Calculated properties

Compound & Space group & Method & Result \\
\hline
cubic CoAg$_2$ & Fm$\bar{3}$m, cubic & DFT (PBEsol) & calculated energy gap 0.0 eV \\
Sn5S2Se8 & P-3m1 & optB88-vdW & heat of formation -0.3 eV atom⁻¹ \\